{"formula": "Ti13Se12S14", "sg": "P-3m1", "xc": "LDA", "magnetic moment [μB/atom]": 0.00}
{"formula": "W2C", "sg": "Pnnm", "xc": "r2SCAN", "magnetic moment [μB/atom]": 0.00}
{"formula": "WMo7Re", "sg": "C2/m", "xc": "r2SCAN", "magnetic moment [μB/atom]": 0.00}
{"formula": "Al2TaTi3", "sg": "P-6m2", "xc": "r2SCAN", "magnetic moment [μB/atom]": 0.00}
{"formula": "In3SbS2", "sg": "Pmn21", "xc": "r²SCAN+rVV10", "magnetic moment [μB/atom]": 0.00}
{"formula": "PtRb2Te2", "sg": "Immm", "xc": "r²SCAN+rVV10", "magnetic moment [μB/atom]": 0.00}
{"formula": "Al31FeO48", "sg": "P1", "xc": "r2SCAN", "remark": "the magnetic order is undecided", "magnetic moment [μB/atom]": 0.06}
{"formula": "HgZnS2HCl", "sg": "P2_1/m", "xc": "HSE06+D3", "magnetic moment [μB/atom]": 0.00}
{"formula": "Nb7HfAg8O24", "sg": "R3", "xc": "r2SCAN", "remark": "the magnetic order is undecided", "magnetic moment [μB/atom]": 0.02}
{"formula": "CaHf6C5Bi2", "sg": "R-3m", "xc": "r2SCAN", "remark": "the magnetic order is undecided", "magnetic moment [μB/atom]": 0.06}
{"formula": "GaRh4NbMg4", "sg": "Amm2", "xc": "r2SCAN", "magnetic moment [μB/atom]": 0.00}
{"formula": "PdNd2BaO5", "sg": "P4/mbm", "xc": "r²SCAN+rVV10", "remark": "4f moments left out", "magnetic moment [μB/atom]": 0.00}
{"formula": "Cd3Te2Cl2", "sg": "Amm2", "xc": "r²SCAN+rVV10", "magnetic moment [μB/atom]": 0.00}
{"formula": "TiSrO3", "sg": "P6_3/mmc", "xc": "r²SCAN+U+rVV10", "magnetic moment [μB/atom]": 0.00}
{"formula": "BeZn20S20", "sg": "P1", "xc": "r2SCAN", "magnetic moment [μB/atom]": 0.00}
{"formula": "Ni7Sr14O27", "sg": "Immm", "xc": "r2SCAN", "remark": "the magnetic order is undecided", "magnetic moment [μB/atom]": 0.07}
{"formula": "Al6Sr4O12S", "sg": "I-43m", "xc": "r²SCAN+rVV10", "magnetic moment [μB/atom]": 0.00}
{"formula": "BiRuLi7", "sg": "P3m1", "xc": "PBEsol", "magnetic moment [μB/atom]": 0.00}
{"formula": "Zr3GaN2", "sg": "P6_3/mmc", "xc": "r2SCAN", "magnetic moment [μB/atom]": 0.00}
{"formula": "BaMg2CdAl2Ge2O10F2", "sg": "C2", "xc": "HSE06", "magnetic moment [μB/atom]": 0.00}
{"formula": "Ca3Cu12NiO16", "sg": "Fmm2", "xc": "r2SCAN", "magnetic moment [μB/atom]": 0.00}
{"formula": "ZrCuSi", "sg": "Pnma", "xc": "r2SCAN", "magnetic moment [μB/atom]": 0.00}
{"formula": "TiGe6NbMoF24", "sg": "P1", "xc": "r²SCAN+U+rVV10", "remark": "the magnetic order is undecided", "magnetic moment [μB/atom]": 0.09}
{"formula": "CdCuAgSiTe4", "sg": "I-4", "xc": "HSE06+D3", "magnetic moment [μB/atom]": 0.00}
{"formula": "Sc3CsSb2Te2", "sg": "R-3m", "xc": "r²SCAN+rVV10", "magnetic moment [μB/atom]": 0.00}
{"formula": "W2NbB3", "sg": "Cmcm", "xc": "r2SCAN", "magnetic moment [μB/atom]": 0.00}
{"formula": "WTaSi", "sg": "P-62m", "xc": "r2SCAN", "magnetic moment [μB/atom]": 0.00}
{"formula": "Al2GeSe", "sg": "Pna2_1", "xc": "HSE06", "magnetic moment [μB/atom]": 0.00}
{"formula": "TiVO7P", "sg": "P4/n", "xc": "HSE06", "magnetic moment [μB/atom]": 0.00}
{"formula": "CuLi2Ge", "sg": "P6_3/mmc", "xc": "rev-vdW-DF2", "magnetic moment [μB/atom]": 0.00}
{"formula": "Sc31CuSe32S16", "sg": "C2/m", "xc": "r²SCANh", "magnetic moment [μB/atom]": 0.00}
{"formula": "CrV3C4", "sg": "Pm-3m", "xc": "r2SCAN", "magnetic moment [μB/atom]": 0.23}